First-principles data

Crystal, Symmetry, System, Functional, Result
C6H10Se6, "C2, monoclinic", at 6 GPa, TASK, calculated band gap 1.2 eV
Al2CSn, "R-3m, rhombohedral", -, r2SCAN meta-GGA, E_f 0.0 eV per atom